Computed values

compound	space group	system	theory	remark	result
m-ZrO₂	-	H–La complex (Hᵢ–La_Zr), charge +1, spin 1/2, about C1 symmetry, nucleus: Zr with 7 O at 2.03 to 2.45 Å, 2.06 Å from the atom with the most spin	hybrid DFT (HSE06)	a lower, rearranged state exists	⁹¹Zr quadrupole coupling constant C_Q 29.5 MHz; electric field gradient asymmetry parameter 0.48; site spin magnetisation (Voronoi-cell integration) -0.015 electrons; s-orbital spin population in the atom's PAW sphere -0.003 electrons; p-orbital spin population in the atom's PAW sphere -0.001 electrons; integrated d spin density inside the atomic PAW sphere -0.011 electrons
HfZrO₄	No. 7	Mg–C complex (Mg_Hf–C_O), polar orthorhombic phase, Hf and Zr in alternate (001) planes, charge -1, spin 1/2, on the O site with 2 Hf and 1 Zr at a mean 2.11 Å, about C1 symmetry, nucleus: Zr with 7 O at 2.02 to 2.28 Å and 1 C at 2.54 Å, 2.54 Å from the atom with the most spin	r2SCAN on HSE06 geometries	-	⁹¹Zr quadrupole coupling constant C_Q 22.3 MHz; site spin magnetisation (Voronoi-cell integration) 0.018 electrons